Co in Fm-3m, #225, (5 5 3) face, non-reconstructed, misoriented from the (111) plane by DFT-PBEsol (remark: not checked against measurements) -> WF 4.82 eV [expt.: Co (fcc, Fm-3m): work function 5 eV]